First-principles data

Calculations on Rb₃NaRu₂O₈ [P3̄m1] with r²SCAN+D3(BJ)-ATM yield a maximum local spin moment of 0.903 μB.